Simulation summary

formula	symmetry	case	method	remark	result
monoclinic ZrO2	-	complex formed by Ge incorporated on the Zr sublattice and C incorporated on the O sublattice, charge -1, spin 1/2, on the O site with 4 Zr at a mean 2.21 Å, about C1 symmetry, nucleus: Zr with 6 O at 2.05 to 2.30 Å and 1 C at 2.37 Å, 2.37 Å from the atom with the most spin	hybrid DFT (HSE06)	this charge is never the stable one	quadrupole interaction constant eQV_zz/h for zirconium-91 -30.5 MHz; asymmetry parameter η 0.84; Voronoi spin population of the atom 0.065 electrons; net s-electron spin within the atom's projector augmented-wave sphere 0.012 electrons; atomic p spin population ρp (PAW sphere) 0.007 electrons; integrated d spin density inside the atomic PAW sphere 0.035 electrons
ordered Hf0.5Zr0.5O2	Pc	complex formed by La incorporated on the Hf sublattice and C incorporated on the O sublattice, polar orthorhombic phase, Hf and Zr in alternate (001) planes, charge 0, spin 1/2, on the O site with 2 Hf and 2 Zr at a mean 2.19 Å, about C1 symmetry, nucleus: Zr with 7 O at 2.00 to 2.58 Å and 1 C at 2.15 Å, 2.15 Å from the atom with the most spin	DD-PBE0 on HSE06 geometries	this charge is never the stable one; the sign means little, as η is near 1	quadrupole interaction constant eQV_zz/h for zirconium-91 -39.2 MHz